Within r2SCAN, BaAuInAl2 (I4mm, No. 107) is found to have an In 5p orbital occupancy per atom of 2.5, an indium 5p band centre (filled states only, Fermi level at zero) of -2.39 eV, an Al 3p orbital occupancy per atom of 2.3 and an aluminum 3p band centre (filled states only, Fermi level at zero) of -3.01 eV.
Ti3Ru2Sn3 (P-62m, No. 189) was studied in r2SCAN, where its Ti 3d orbital occupancy per atom equals 2.9, its titanium 3d band centre (filled states only, Fermi level at zero) equals -2.18 eV, its Ru 4d orbital occupancy per atom equals 7.5, its ruthenium 4d band centre (filled states only, Fermi level at zero) equals -2.55 eV, its Sn 5s orbital occupancy per atom equals 1.4 and its tin 5s band centre (filled states only, Fermi level at zero) equals -8.19 eV.